First-principles data

| Formula | Symmetry | Method | Linear specific heat coefficient γel (r2SCAN, incl. any SOC correction) [mJ/(mol K²)] |
|---|---|---|---|
| Sr4CdSi7 | Fmm2 | r²SCAN with the coupling to phonons | 17.18 |